| Formula | Space group | Theory | Bulk elastic modulus [GPa] |
|---|---|---|---|
| tetragonal Mg$_4$PdGa | I422 | GGA-PBEsol | 62 |